## CsIn₅S₈ in C2/m, monoclinic
r²SCAN+rVV10 results
average LO phonon energy: 25 meV
ε_static (polaron model input): 21.6

## Ca₃PbS₄ in R3̄m, rhombohedral
r²SCAN+rVV10 results
average LO phonon energy: 32 meV
ε_static (polaron model input): 17.6